Calculated properties

1. BaK₂GeS₄ (space group Cmc2₁): PBE calculated band gap 2.5 eV